Computed values

We ran r²SCAN on Sb incorporated on the Zn sublattice (Sb_Zn) in cubic zinc telluride (charge +1) and found that its d(Sb–Te) for the 4 closest Te atoms is 2.96 Å and its harmonic antimony–tellurium stretch constant for the 4 closest tellurium atoms is 3.6 eV/Å².